DFT results

[HSE06] ordered Sn₀.₂₅Si₀.₇₅ (No. 6), neutral silicon vacancy (V_Si) (site 9 of 9), 24-atom simulation cell: density of states within about 0.4 eV of the Fermi level = 0.135 states/eV per atom
[HSE06] PdPtCo₂Ge₂ (No. 99), neutral cobalt antisite on the platinum site (Co_Pt), 24-atom supercell, referenced to the pure elements (remark: doubtful: it includes the strain energy of another functional's geometry): formation energy = 0.83 eV